| Crystal | Space group | Case | Functional | Remark | ¹⁷O Fermi contact term [MHz] | Anisotropic ¹⁷O hyperfine coupling constant b (A∥ = a + 2b) [MHz] |
|---|---|---|---|---|---|---|
| monoclinic HfO2 | P21/c | Sn on Hf's site next to Y on Hf's site, charge +1, spin 1, about C1 symmetry, nucleus: O with 3 Hf at 2.05 to 2.21 Å, 2.59 Å from the atom with the most spin | r2SCAN on HSE06 geometries | in a test radical the isotropic part was over 25% off the all-electron value | -10.8 | -9.76 |